Computed values

Calculations on SnSeTe in C2 with HSEsol yield a median energy of the optical transitions of 2.240 eV.
With DFT (r2SCAN), we obtain for Y3ScO6 in R-3 a median energy of the optical transitions of 9.242 eV.
With mBEEF, we obtain for Sn2SeS in Pm a median energy of the optical transitions of 2.530 eV.
Calculations on LaScVAsO8 in I-4m2 with M11-L yield a median energy of the optical transitions of 8.025 eV.
Calculations on a S dopant on an O site (2-fold site) in In6TeO12 in R-3 (doped with 8.33% sulfur) with mBJ yield a median energy of the optical transitions of 9.531 eV.
Calculations on IrBiSe in P213 with rSCAN yield a median energy of the optical transitions of 2.904 eV.